Calculations on BaPdSeO₆ (space group P312) with r2SCAN meta-GGA yield a 11 component of the elastic stiffness tensor in Voigt notation of 209 GPa, a 12 component of the elastic stiffness tensor in Voigt notation of 102 GPa, a 13 component of the elastic stiffness tensor in Voigt notation of 60.3 GPa, a 33 component of the elastic stiffness tensor in Voigt notation of 143 GPa, a 44 component of the elastic stiffness tensor in Voigt notation of 37.8 GPa and a 15 component of the elastic stiffness tensor in Voigt notation of -15.8 GPa. With r2SCAN meta-GGA, we obtain for CdZnSi₂As₄ (space group I4̄) a 11 component of the elastic stiffness tensor in Voigt notation of 112 GPa, a 12 component of the elastic stiffness tensor in Voigt notation of 50.5 GPa, a 13 component of the elastic stiffness tensor in Voigt notation of 55.4 GPa, a 33 component of the elastic stiffness tensor in Voigt notation of 103 GPa, a 44 component of the elastic stiffness tensor in Voigt notation of 54.3 GPa and a 66 component of the elastic stiffness tensor in Voigt notation of 50.9 GPa.